Fe7Pt (space group Im-3m), with the lattice vectors of Fe7Ni by DFT-HSE06 -> net magnetic moment 2.58 μB per atom